DFT results

NiF$_3$ [R$\bar{3}$], double counting: following, kelvin: 600 | PBEsol+DMFT at 600 K with no U on the anions | relative DMFT spectral weight of the magnetic ions at the poorer gap edge (taken as 0 for no gap or a gap set by a wide band): 3 %
YMnCo4 [F-43m], double counting: fixed, kelvin: 1200 | PBEsol+DMFT at 1200 K with a fixed double counting | relative DMFT spectral weight of the magnetic ions at the poorer gap edge (taken as 0 for no gap or a gap set by a wide band): 0.0 %
Rb$_3$Mn$_4$CuP$_4$ [I4/mmm], double counting: following, kelvin: 600 | PBEsol+DMFT at 600 K | relative DMFT spectral weight of the magnetic ions at the poorer gap edge (taken as 0 for no gap or a gap set by a wide band): 29 %
ScCrO$_3$ [R$\bar{3}$], double counting: following, kelvin: 600 | PBEsol+DMFT at 600 K | relative DMFT spectral weight of the magnetic ions at the poorer gap edge (taken as 0 for no gap or a gap set by a wide band): 69 % | site-averaged persistent magnetic moment μ_Cr in DMFT: 2.9 μ_B
Co$_7$NiCu$_2$ [R$\bar{3}$m], double counting: fixed, kelvin: 600 | PBEsol+DMFT at 600 K with a fixed double counting | relative DMFT spectral weight of the magnetic ions at the poorer gap edge (taken as 0 for no gap or a gap set by a wide band): 0.0 %
CsTi$_2$Te$_3$ [P4/mmm], double counting: fixed, kelvin: 600 | PBEsol+DMFT at 600 K with a fixed double counting | relative DMFT spectral weight of the magnetic ions at the poorer gap edge (taken as 0 for no gap or a gap set by a wide band): 0.0 %
KBaRuO4 [C2/m], double counting: following, kelvin: 600 | PBEsol+DMFT at 600 K | relative DMFT spectral weight of the magnetic ions at the poorer gap edge (taken as 0 for no gap or a gap set by a wide band): 0.0 %
TiCrGeC [P6$_3$mc], double counting: fixed, kelvin: 600 | PBEsol+DMFT at 600 K with a fixed double counting | relative DMFT spectral weight of the magnetic ions at the poorer gap edge (taken as 0 for no gap or a gap set by a wide band): 0.0 %
Cs$_4$NiO$_2$Br$_3$ [P2$_1$/m], double counting: following, kelvin: 600 | PBEsol+DMFT at 600 K | relative DMFT spectral weight of the magnetic ions at the poorer gap edge (taken as 0 for no gap or a gap set by a wide band): 32 %
Fe$_3$Ir$_3$Ga$_2$ [R$\bar{3}$m], double counting: fixed, kelvin: 600 | PBEsol+DMFT at 600 K with a fixed double counting | relative DMFT spectral weight of the magnetic ions at the poorer gap edge (taken as 0 for no gap or a gap set by a wide band): 0.0 % | site-averaged persistent magnetic moment μ_Fe in DMFT: 2.4 μ_B
D022 VNi3 [I4/mmm], double counting: fixed, kelvin: 600 | PBEsol+DMFT at 600 K with a fixed double counting | relative DMFT spectral weight of the magnetic ions at the poorer gap edge (taken as 0 for no gap or a gap set by a wide band): 0.0 %
RhGeO$_4$ [I4$_1$md], double counting: following, kelvin: 600 | PBEsol+DMFT at 600 K | relative DMFT spectral weight of the magnetic ions at the poorer gap edge (taken as 0 for no gap or a gap set by a wide band): 0.0 %
Ca$_2$Rh$_3$O$_7$ [C2/m], double counting: following, kelvin: 600 | PBEsol+DMFT at 600 K | relative DMFT spectral weight of the magnetic ions at the poorer gap edge (taken as 0 for no gap or a gap set by a wide band): 46 %
Cr$_3$ReO$_8$ [Cmmm], double counting: following, kelvin: 600 | PBEsol+DMFT at 600 K | relative DMFT spectral weight of the magnetic ions at the poorer gap edge (taken as 0 for no gap or a gap set by a wide band): 14 % | site-averaged persistent magnetic moment μ_Cr in DMFT: 2.9 μ_B
Ti$_2$Bi [I4/mmm], double counting: fixed, kelvin: 600 | PBEsol+DMFT at 600 K with a fixed double counting | relative DMFT spectral weight of the magnetic ions at the poorer gap edge (taken as 0 for no gap or a gap set by a wide band): 0.0 %
Mn$_2$Zn$_4$As$_2$Te$_3$ [I$\bar{4}$m2], double counting: following, kelvin: 600 | PBEsol+DMFT at 600 K | relative DMFT spectral weight of the magnetic ions at the poorer gap edge (taken as 0 for no gap or a gap set by a wide band): 21 %